Cs₂NaAlCl₆ [#225] was studied in DFT-HSE06, where its theoretical minimum direct band gap equals 5.58 eV and its theoretical fundamental gap including spin–orbit effects equals 5.56 eV.

RbCmPo2 [R-3m] was studied in r2SCAN+rVV10, where its electron effective mass for density of states calculations equals 1.7 mₑ, its NC (300 K) equals 5.6e+19 cm⁻³, its separation between the lowest conduction band and the next one of the same spin equals 0.02 eV, its hole effective mass equals 0.54 mₑ, its hole density-of-states effective mass equals 0.82 mₑ and its effective DOS Nv (T = 300 K) equals 1.8e+19 cm⁻³.

Within r2SCAN+U, Mn₃Sn₂V(PO₄)₆ [#146] is found to have a volume of 12.6 Å³ per atom.

Cr₆GaSi [#200] was studied in DFT-r2SCAN, where its volume-normalized absorption cross section of a small nanosphere in water (400–700 nm) equals 9.4 μm²/μm³ and its volume-normalized absorption cross section of a small nanosphere in water (700–1350 nm) equals 3.4 μm²/μm³.